Computed values

crystal & symmetry & theory & result \\
\hline
SnMgTl$_2$Cl$_6$ & #14 & r²SCAN+rVV10 & nearest-neighbour bond length d(Mg–Cl) 2.50 angstrom; nearest-neighbour bond length d(Sn–Cl) 2.81 angstrom; nearest-neighbour bond length d(Tl–Cl) 3.17 angstrom \\
CuPbAg$_2$Br$_6$ & #1 & r²SCAN+rVV10 & nearest-neighbour bond length d(Cu–Br) 2.47 angstrom; nearest-neighbour bond length d(Ag–Br) 2.71 angstrom; nearest-neighbour bond length d(Pb–Br) 2.94 angstrom \\